When atomic C adsorbed on Si-terminated tetragonal WSi2(112) precovered with 4.8 Cl per nm² (1.24 nm² cell) is calculated with rev-vdW-DF2 (remark: this method missed its lab check on clean surfaces; the surface itself rearranges), the change in adsorption energy from the clean surface (positive if weaker) is 0.16 eV.